HISS gives the molecular O₂ interstitial defect in amorphous InZnO (In/Zn = 1/3) (site: beside a void, form at q = 0: triplet O₂, metal bonds: none on either O, EC − EF = 0 eV, reference: O₂(g)) (remark: a learned potential made the glass; not checked against measurements, and a related check on crystals missed; without dispersion; one site in one model) an E_f (q = 0) of 1.31 eV, an E_f (q = -1) of 0.57 eV and an E_f (q = -2) of -0.21 eV.

HISS gives Cl on O's site in amorphous InGaZnO4 of low density (5.53 g/cm³) (at an O site originally bonded to Ga at 1.86 Å, Zn at 1.96 Å, In at 2.11 Å, Fermi level at the conduction band minimum, against ½Cl2 and ½O2) (remark: a learned potential made the glass; not checked against measurements; one site in one model) an E_f (q = +1) of 1.81 eV and an E_f (q = -1) of 1.92 eV.

r2SCAN+rVV10//rev-vdW-DF2 predicts that CH₃NHC/Mo(110) (remark: the same calculation in rev-vdW-DF2 missed its lab check) has an E_f [CH₄(g)/NH₃(g)/H₂(g) reference] of 1.31 eV.

HSE06 gives single hydrogen atom at an oxygen vacancy site in amorphous In-Ga-Zn oxide, cation ratio In:Ga:Zn = 3:2:1 (mean over 5 sites with 2 In + 1 Ga + 1 Zn around the site, Fermi level at the conduction band minimum, against ½O2 and ½H2) (remark: a learned potential made the glass; not checked against measurements) an E_f (q = +1) of 3.21 eV.

r2SCAN gives H interstitial defect in amorphous Ga₂O₃ (mean over sites, Fermi level at the conduction band minimum, against ½H₂) (remark: a learned potential made the glass; not checked against measurements) an E_f (q = +1) of -0.04 eV, an E_f (q = -1) of 0.51 eV and a ΔEf for q = -1, considering only hydridic H for q = -1 of 0.74 eV.

optB88-vdW//rev-vdW-DF2 predicts that CCHC(O)CHCC/Rh(211) (remark: the same calculation in rev-vdW-DF2 missed its lab check) has an E_f [CH₄(g)/H₂O(g)/H₂(g) reference] of 6.90 eV.

HISS predicts that F_i defect in amorphous In-Ga-Zn oxide, cation ratio In:Ga:Zn = 2:1:2 (at a site where it rests at charge -1 as a fluoride ion, with F bonded to Ga at 2.09 Å, Zn at 2.10 Å, In at 2.35 Å, Fermi level at the conduction band minimum, against ½F2) (remark: a learned potential made the glass; not checked against measurements; one site in one model) has an E_f (q = -1) of -3.24 eV.

optB88-vdW//rev-vdW-DF2 gives cyclo-CH₂CH₂CHCHCH adsorbed on W(110) (remark: the same calculation in rev-vdW-DF2 missed its lab check) an energy of formation from CH₄(g) and H₂(g) of 3.48 eV.